DFT results

| crystal | space group | theory | theoretical band-gap energy [eV] |
|---|---|---|---|
| Cd2GeSiO6 | No. 146 | DFT-PBEsol | 2.00 |